Simulation summary

Calculations on the CCHCHC adsorbate on Ru(10-15) with rev-vdW-DF2 (remark: this method missed its lab check) yield a formation energy (against CH4(g) and H2(g)) of 3.12 eV.